Simulation summary

elemental silicon, C interstitial next to a Sb substitutional, charge -1, Cs symmetry, local vibrational mode: the 2nd highest of 3; r2SCAN; kinetic energy distribution (KED) fraction for the C atom in the defect 0.76; fraction of the mode's kinetic energy on a Si atom 1.79 Å from the defect's C atom 0.16; fraction of the mode's kinetic energy on a Si atom 1.77 Å from the defect's C atom 0.07; angle of the mode eigenvector to a ⟨100⟩ axis at the defect's carbon atom 8 °
hydroxylated (0001) surface of α-Al2O3 with a bridging OH density of 15.3 nm⁻², S atom (bonded to O of the surface; accepting 2 H bonds from O) of adsorbed atomic S, coverage 0.73 per nm²; HSE06 ΔSCF on r²SCAN+rVV10 geometries (remark: not checked against measurements; less sure, as electrons probably drifted into a level that the hole pulls down); ΔBE(S 2p3/2) vs. gas-phase H2S (reference S bonded to 2 H) -3.86 eV
monoclinic HfO2 (space group P21/c), Mo on Hf's site, charge -1, spin 3/2, about C1 symmetry, nucleus: Mo with 6 O at 2.02 to 2.24 Å, part of the defect and with the most spin; PBEsol on HSE06 geometries; Voronoi spin population of the atom 2.289 electrons
gas-phase reaction RhCp(C4H6) → Rh(C4H6) + Cp, C4H6: butadiene; a collision-limit estimate on CCSD(T)//PBE0-D3(BJ) (remark: not checked against measurements); log10 of the upper limit to the high-pressure-limit rate constant (s⁻¹) at 200 °C -29.6; log10 of the upper limit to the high-pressure-limit rate constant (s⁻¹) at 300 °C -20.8; log10 of the upper limit to the high-pressure-limit rate constant (s⁻¹) at 400 °C -14.6
amorphous phase of In-Ga-Zn-O with 3:1:2 cation stoichiometry, Zn atom (bonded to 4 O; 3.47 Å from the defect) at an O vacancy holding one H (charge +1; as H on metal; the missing O was bonded to 2 In and 2 Zn; nearest metals Zn at 1.8 Å, In at 2.1 Å, In at 2.5 Å, Zn at 2.6 Å and In at 3.1 Å); r2SCAN (remark: not checked against measurements; a learned potential made the glass; without the cell's charged background, about 0.2 eV higher per unit of positive charge; with the core hole its sign may differ); Zn 1s binding energy shift in the initial-state approximation, relative to the Zn mean in the pristine film 0.09 eV; Zn 1s binding energy shift without final-state effects, relative to the same atom in the absence of the defect -0.03 eV
AlCpI adsorbed on Al/Sc-terminated Al3Sc(111); rev-vdW-DF2; shortest Al_ads–Al_surf distance 2.74 Å; shortest Al–Sc bond length between adsorbate and surface 2.99 Å; shortest I–Sc bond length between adsorbate and surface 2.98 Å; shortest I–Al bond length between adsorbate and surface 3.07 Å; longest Al-C bond length in the adsorbate 2.41 Å; max. C-C bond length (adsorbate) 1.44 Å
amorphous phase of In-Ga-Zn-O with 3:2:1 cation stoichiometry, Ga atom (neighbours O at 1.82, 1.85 and 1.87 Å; nearest metal In at 3.01 Å; 1.54 Å from the defect) with the most spin in its sphere at an O vacancy (charge +1; the missing O was bonded to 3 In and 1 Ga; nearest metals Ga at 1.5 Å, In at 1.9 Å, In at 2.3 Å, In at 2.9 Å and Ga at 3.7 Å); r2SCAN (remark: not checked against measurements; a learned potential made the glass; this method's Ga and In couplings were 30 to 70% too small in two measured radicals; the isotropic part lacks core polarization; this form is never the stable one in HSE06); Ga-69 isotropic HFCC 899 MHz; ⁶⁹Ga hyperfine tensor principal component with the smallest absolute value 843 MHz; ⁶⁹Ga hyperfine principal value (intermediate in magnitude) 848 MHz; ⁶⁹Ga HFC tensor principal value of greatest magnitude 1006 MHz
low-density amorphous InGaZnO4 (5.24 g/cm³), Ga atom (bonded to 5 O; to 4 O without the defect; 2.52 Å from the defect) at an O vacancy (charge +2; the missing O was bonded to 2 Ga and 1 Zn; nearest metals Zn at 2.3 Å, Ga at 2.5 Å, Ga at 2.7 Å, In at 3.3 Å and Ga at 3.8 Å); r2SCAN (remark: not checked against measurements; a learned potential made the glass; includes a lasting rearrangement of the glass; without the cell's charged background, about 0.2 eV higher per unit of positive charge; with the core hole its sign may differ); Ga 1s binding energy shift in the initial-state approximation, relative to the Ga mean in the pristine film -0.12 eV; Ga 1s binding energy shift without final-state effects, relative to the same atom in the absence of the defect -0.43 eV
the gas-phase dissociative electron attachment e⁻ + SiHEt3 → SiEt3⁻ + H; B2GP-PLYP-D3(BJ)//ωB97X-D3(BJ) (remark: not checked against measurements); 0 K thermochemical limit for the reaction 3.00 eV
amorphous In-Ga-Zn oxide (In:Ga:Zn = 4:2:3), O atom (bonded to 1 In and 2 Ga; 2.58 Å from the defect) at interstitial H (charge +1; as a hydroxyl; nearest metals Ga at 2.5 Å, In at 2.5 Å, In at 2.6 Å, Ga at 2.7 Å and In at 2.8 Å); HSE06 on r²SCAN geometries (remark: such values missed their lab check; a learned potential made the glass); ¹⁷O C_Q 4.94 MHz
α-cristobalite SiO2(101) with 4.9 Q3 silanols (single Si-OH) per nm², reaction B-O-H* + Hf(NMe2)4 → B-O-Hf(NMe2)3* + HNMe2 (next cycle's ligand exchange; following O-H* + BCl3 → O-BCl2* + HCl and then O-BCl2* + H2O → O-BCl(OH)* + HCl and then O-BCl(OH)* + H2O → O-B(OH)2* + HCl; the grafted B is bonded to one O of the surface), 1.63 nm² cell; HSE06-D3(BJ)//r²SCAN+rVV10 (remark: r2SCAN+rVV10 missed its lab check on barriers; a lower path may exist); barrier height referenced to the adsorbed state 0.56 eV; ETS relative to separated reactants -1.28 eV; Ea,rev (from adsorbed products) 1.43 eV; ΔE‡_overall, largest rise from any state to a subsequent one, desorption step included 1.61 eV
diethylzinc on clean Cu(100), coverage 0.99 per nm², intact; rev-vdW-DF2 (remark: the same calculation in r2SCAN+rVV10 missed its lab check); adsorption energy, defined as E(adsorbate/surface) − E(surface) − E(free adsorbate) -1.09 eV